Simulation summary

cubic ScPdAuSn (F-43m) by r2SCAN meta-GGA -> E_form -0.72 eV atom⁻¹
Rb2MnNp2Te6 (C2/m) by r2SCAN+rVV10 -> E_form -1.06 eV atom⁻¹
tetragonal RbCoO2 (I-42d) by r2SCAN+U -> E_form -1.39 eV atom⁻¹
RhIn2Sn (Cmcm) by r2SCAN meta-GGA -> E_form -0.27 eV atom⁻¹
TaCuGaAl (Pmmm) by r2SCAN meta-GGA -> E_form -0.25 eV atom⁻¹
triclinic Ag2PbPuBr8 (P-1) by r2SCAN+U -> E_form -1.06 eV atom⁻¹
cubic Co2HfAl (Fm-3m) by r2SCAN meta-GGA -> E_form -0.55 eV atom⁻¹
trigonal RbTlIrF6 (P-31c) by r2SCAN meta-GGA -> E_form -2.12 eV atom⁻¹
tetragonal SrIr3Ga4 (P4/mmm) by r2SCAN meta-GGA -> E_form -0.52 eV atom⁻¹
monoclinic Sr2CaPuO6 (P2_1/c) by r2SCAN meta-GGA -> E_form -3.12 eV atom⁻¹
monoclinic Mg2FeTaO6 (P2_1/m) by r2SCAN+U -> E_form -2.72 eV atom⁻¹
CaBeCl4 (I41/amd) by r2SCAN meta-GGA -> E_form -2.17 eV atom⁻¹
triclinic Na2W4O13 (P-1) by r2SCAN meta-GGA -> E_form -2.33 eV atom⁻¹ [measured: formation enthalpy -4157.6 kJ/mol, or -2.2679 eV/atom (298 K)]
cubic Ba2HfTiS6 (Fm-3m) by r2SCAN meta-GGA -> E_form -2.00 eV atom⁻¹
orthorhombic Pa2Se4I (Ima2) by r2SCAN+rVV10 -> E_form -1.44 eV atom⁻¹
rhombohedral Li3Sc3GeS8 (R-3m) by r2SCAN meta-GGA -> E_form -1.64 eV atom⁻¹
AgMnH2Cl8 (C2/m) by r2SCAN+U+rVV10 -> E_form -0.70 eV atom⁻¹
rhombohedral CsK3Zn4Cl12 (R32) by r2SCAN+rVV10 -> E_form -1.70 eV atom⁻¹
monoclinic Ba2Ag2Te3 (C2/m) by r2SCAN+rVV10 -> E_form -1.23 eV atom⁻¹
trigonal CsCaUCl6 (P-31c) by r2SCAN+U -> E_form -2.43 eV atom⁻¹
rhombohedral Rb12PaO7 (R-3) by r2SCAN+rVV10 -> E_form -1.55 eV atom⁻¹
monoclinic C8H15F6N2P (P2_1/m) by r2SCAN+rVV10 -> E_form -0.78 eV atom⁻¹
orthorhombic NaYSiO4 (Pnma) by r2SCAN meta-GGA -> E_form -3.22 eV atom⁻¹
YCoAl4 (Cmcm) by r2SCAN meta-GGA -> E_form -0.49 eV atom⁻¹
monoclinic CaReO4I (C2/m) by r2SCAN+rVV10 -> E_form -2.08 eV atom⁻¹
tetragonal Cu2CmO4 (I4_1/a) by r2SCAN+U -> E_form -1.81 eV atom⁻¹
monoclinic NaTl3Se2 (C2/m) by r2SCAN+rVV10 -> E_form -0.60 eV atom⁻¹
orthorhombic CsAgCu2Br4 (I222) by r2SCAN+rVV10 -> E_form -0.75 eV atom⁻¹
cubic ScHfCuGa (F-43m) by r2SCAN meta-GGA -> E_form -0.36 eV atom⁻¹
hexagonal Sc5ZrZn3 (P6_3/mcm) by r2SCAN meta-GGA -> E_form -0.23 eV atom⁻¹
MgNiAu2 (I-4m2) by r2SCAN meta-GGA -> E_form -0.27 eV atom⁻¹
trigonal LiBaPd2Ge2 (P-3m1) by r2SCAN meta-GGA -> E_form -0.70 eV atom⁻¹